Simulation summary

crystal & symmetry & theory & formation energy [eV per atom] \\
\hline
Be₂SiC₂ & P4̄m2 & r2SCAN+rVV10 & -0.07 \\
CeGdSb₂ & R3̄m & r²SCAN & -1.38 \\